Crystal	Symmetry	Theory	Calculated band gap [eV]
C6H5Cl2N	P2_1/c	HSE06 hybrid DFT	4.5
Tl3PaF7	Cm	r2SCAN meta-GGA	0.6
TaRhPdPt	I-4m2	r2SCAN meta-GGA	0.0
Tl2BaFe3F12	C2/m	r2SCAN+U	0.6
Na3Ba3BiAs2	P-62m	HSE06 hybrid DFT	1.3
Cs5CaNi4F15	P6_3/mmc	HSE06 hybrid DFT	6.3
K2CdPt2O6	C2/m	HSE06 hybrid DFT	3.2
V2RhIr	Cmmm	r2SCAN meta-GGA	0.0
K4Na2BiAs	P-6m2	HSE06 hybrid DFT	0.5
Sr3Al2SbO9	P-3m1	HSE06 hybrid DFT	0.0
K3TlBr6	P2_1/c	HSE06 hybrid DFT	2.9
C14H12ClCoN11	P2_1	HSE06 hybrid DFT	4.1
RbYSe4	P4/nbm	r2SCAN+rVV10	0.8
Ba3Ru2Sn7	Cmmm	r2SCAN meta-GGA	0.0
Sr2MnRh4Sb3	P-4m2	r2SCAN meta-GGA	0.0
C10H12N4O	P2/c	HSE06 hybrid DFT	2.4